Computed values

With r²SCAN+SOC, we obtain for neutral Pt on the Mg site in MgZr2Pt in P4mm (32-atom cell, from the pure elements) (remark: doubtful: it includes the strain energy of another functional's geometry) a formation energy of -1.3 eV.